Computed values

When a free-standing (011) slab of monoclinic (P21/c) HfO2 with 8 cation layers (HF uptake: 1 per 37 Å² per face) is calculated with PBEsol on r2SCAN+rVV10 geometries (remark: not checked against measurements), the γ_surf (mean of both faces, relative to the crystal and free HF at 0 K) is 0.44 J/m², the total energy referenced to the bulk monoclinic (P21/c) crystal and isolated HF molecules at T = 0 K is 127.6 meV per cation and the ΔE per adsorbed HF with respect to the clean film (negative when adsorption is favored) is -2.781 eV.
We ran PBEsol on r2SCAN+rVV10 geometries on a free-standing (100) slab of polar orthorhombic (Pca21) Hf0.5Zr0.5O2 with 6 cation layers (spontaneous polarization along c, Hf/Zr/Hf/Zr plane sequence, top and bottom surfaces each with 2 NH3 added per 26 Å²) (remark: not checked against measurements) and found that its γ_surf (mean of both faces, relative to the crystal and free NH3 at 0 K) is 0.45 J/m², its total energy referenced to the bulk monoclinic (P21/c) crystal and isolated NH3 molecules at T = 0 K is 173.2 meV per cation, its total energy of the corresponding bulk phase relative to the bulk m-phase (P21/c) is 55.2 meV per cation and its ΔE per adsorbed NH3 with respect to the clean film (negative when adsorption is favored) is -0.874 eV.
When a slab model of the tetragonal ZrO2 (001) surface (P42/nmc, free-standing, 5 cation layers) (indices defined for lattice constants 3.6, 3.6, 5.2 Å, nothing adsorbed) is calculated with LDA on r2SCAN+rVV10 geometries (remark: not checked against measurements), the γ_surf (mean of both faces) is 1.66 J/m², the relative energy with the bulk monoclinic (P21/c) phase set to zero is 590.0 meV per cation, the total energy of the corresponding bulk phase relative to the bulk m-phase (P21/c) is 54.7 meV per cation and the absolute electrostatic potential energy difference between the vacuum regions on either side of the slab is 0.01 eV.